compound  case  theory  remark  result
amorphous Ga-Zn-O with Ga:Zn = 1:2  mean spectrum of 8 random O atoms, melt-quench model no. 5, without defects, 1 eV smearing, energy calibration from the experimental ZnO peak position  r2SCAN with half a core hole  such values missed their lab check; a learned potential made the glass  X-ray absorption onset E_onset at the O K edge (0.25 Mb criterion) 532.39 eV; normalized first moment of the O K-edge XAS spectrum over 528–548 eV 539.02 eV; X-ray energy at which the O K-edge absorption has its only peak 536.1 eV
amorphous oxide with a metal composition of In:Ga:Zn = 1:4:1  O atom (neighbours Ga at 1.87 Å (which has 4 O), Zn at 1.93 Å (4 O), In at 2.23 Å (6 O); 1.43 Å from the defect) at an O vacancy (charge +2; the missing O was bonded to 2 Ga and 1 Zn; nearest metals Zn at 2.0 Å, Ga at 2.3 Å, Ga at 2.6 Å, In at 3.0 Å and Ga at 3.7 Å), broadening width 1 eV, energies corrected to reproduce the experimental peak in ZnO  r2SCAN with half a core hole  such values missed their lab check; a learned potential made the glass; includes a lasting rearrangement of the glass  X-ray absorption onset E_onset at the O K edge (0.25 Mb criterion) 531.92 eV; normalized first moment of the O K-edge XAS spectrum over 528–548 eV 538.34 eV; O K-edge NEXAFS peak position (1st of 3) 535.2 eV; O K-edge absorption peak energy (2nd of 3 peaks) 537.1 eV; O K-edge XANES peak position (peak 3 of 3) 545.1 eV
amorphous In-Ga oxide (In:Ga = 1:5)  O atom (neighbours Ga at 1.82 Å (which has 4 O), Ga at 1.90 Å (4 O), In at 2.14 Å (5 O)), defect-free, quenched sample 8, 1 eV broadening, energy scale calibrated to ZnO's measured peak  LAK with a full core hole on r2SCAN geometries  such values missed their lab check; a learned potential made the glass  X-ray absorption onset E_onset at the O K edge (0.25 Mb criterion) 532.33 eV; normalized first moment of the O K-edge XAS spectrum over 528–548 eV 538.75 eV; O K-edge NEXAFS peak position (1st of 4) 534.4 eV; O K-edge absorption peak energy (2nd of 4 peaks) 538.0 eV; O K-edge XANES peak position (peak 3 of 4) 541.4 eV; O K-edge NEXAFS peak position (4th of 4) 547.1 eV
amorphous Ga-Zn oxide (Ga:Zn = 1:1)  O atom (neighbours Ga at 1.85 Å (which has 5 O), Ga at 1.97 Å (5 O), Zn at 2.00 Å (5 O)), defect-free, quenched sample 5, 1 eV broadening, energy scale calibrated to ZnO's measured peak  r2SCAN with half a core hole  such values missed their lab check; a learned potential made the glass  X-ray absorption onset E_onset at the O K edge (0.25 Mb criterion) 531.78 eV; normalized first moment of the O K-edge XAS spectrum over 528–548 eV 539.25 eV; O K-edge NEXAFS peak position (1st of 4) 534.0 eV; O K-edge absorption peak energy (2nd of 4 peaks) 538.7 eV; O K-edge XANES peak position (peak 3 of 4) 540.2 eV; O K-edge NEXAFS peak position (4th of 4) 542.0 eV
amorphous In-Ga-O with In:Ga = 1:1  O atom (of a hydroxyl; neighbours Ga at 1.92 Å (which has 4 O), Ga at 1.98 Å (4 O); H at 0.977 Å; 0.98 Å from the defect) at interstitial H (charge +1; as a hydroxyl; nearest metals Ga at 2.4 Å, Ga at 2.5 Å, Ga at 2.5 Å, Ga at 2.6 Å and In at 3.2 Å), broadening width 1 eV, energies corrected to reproduce the experimental peak in ZnO  LAK with a full core hole on r2SCAN geometries  such values missed their lab check; a learned potential made the glass  X-ray absorption onset E_onset at the O K edge (0.25 Mb criterion) 534.18 eV; normalized first moment of the O K-edge XAS spectrum over 528–548 eV 539.43 eV; O K-edge NEXAFS peak position (1st of 2) 537.3 eV; O K-edge absorption peak energy (2nd of 2 peaks) 539.9 eV
a-InGaZnO₄ at a low density of 4.75 g/cm³  O atom (neighbours Ga at 1.87 Å (which has 4 O), In at 2.07 Å (5 O), In at 2.24 Å (6 O); 1.81 Å from the defect) at an O vacancy (charge +2; the missing O was bonded to 2 In and 1 Ga; nearest metals Ga at 2.1 Å, In at 2.3 Å, In at 3.2 Å, In at 3.2 Å and Zn at 4.0 Å), broadening width 1 eV, energies corrected to reproduce the experimental peak in ZnO  r2SCAN with half a core hole  such values missed their lab check; a learned potential made the glass; includes a lasting rearrangement of the glass  X-ray absorption onset E_onset at the O K edge (0.25 Mb criterion) 531.48 eV; normalized first moment of the O K-edge XAS spectrum over 528–548 eV 538.59 eV; O K-edge NEXAFS peak position (1st of 3) 533.3 eV; O K-edge absorption peak energy (2nd of 3 peaks) 535.3 eV; O K-edge XANES peak position (peak 3 of 3) 538.0 eV
amorphous Ga-Zn-O with Ga:Zn = 5:1  O atom (of a hydroxyl; neighbours Ga at 1.89 Å (which has 5 O), Ga at 1.90 Å (5 O); H at 1.004 Å; 1.0 Å from the defect) at interstitial H (charge +1; as a hydroxyl; nearest metals Zn at 2.4 Å, Ga at 2.6 Å, Ga at 2.6 Å, Zn at 2.8 Å and Zn at 2.8 Å), broadening width 1 eV, energies corrected to reproduce the experimental peak in ZnO  r2SCAN with a full core hole  such values missed their lab check; a learned potential made the glass  X-ray absorption onset E_onset at the O K edge (0.25 Mb criterion) 534.18 eV; normalized first moment of the O K-edge XAS spectrum over 528–548 eV 540.13 eV; O K-edge NEXAFS peak position (1st of 3) 536.1 eV; O K-edge absorption peak energy (2nd of 3 peaks) 539.4 eV; O K-edge XANES peak position (peak 3 of 3) 542.4 eV
amorphous oxide with a metal composition of In:Ga:Zn = 2:1:3  mean spectrum of 8 random O atoms, melt-quench model no. 7, without defects, 1 eV smearing, energy calibration from the experimental ZnO peak position  LAK with a full core hole on r2SCAN geometries  such values missed their lab check; a learned potential made the glass  X-ray absorption onset E_onset at the O K edge (0.25 Mb criterion) 531.92 eV; normalized first moment of the O K-edge XAS spectrum over 528–548 eV 538.41 eV; X-ray energy at which the O K-edge absorption has its only peak 534.8 eV